the gas-phase reaction W(NtBu)2Cl2 → W(NtBu)2Cl + Cl was studied in PBE0-D3(BJ), where its d(W-Cl) to the leaving ligand in the reactant equals 2.282 Å, its cumulative Wiberg-Mayer bond order of the leaving ligand to the remaining fragment equals 0.81, its k_rel (relaxed force constant) of the bond undergoing dissociation equals 261 N/m, its Q_Bader(L), L = leaving ligand, reactant geometry equals -0.57 e and its non-ZPE-corrected dissociation energy to fragments in their unrelaxed geometries equals 473 kJ mol⁻¹. the gas-phase reaction WCl5(OH) → WCl4(OH) + Cl was studied in PBE0-D3(BJ), where its d(W-Cl) to the leaving ligand in the reactant equals 2.328 Å, its cumulative Wiberg-Mayer bond order of the leaving ligand to the remaining fragment equals 0.83, its k_rel (relaxed force constant) of the bond undergoing dissociation equals 173 N/m, its Q_Bader(L), L = leaving ligand, reactant geometry equals -0.50 e and its non-ZPE-corrected dissociation energy to fragments in their unrelaxed geometries equals 316 kJ mol⁻¹.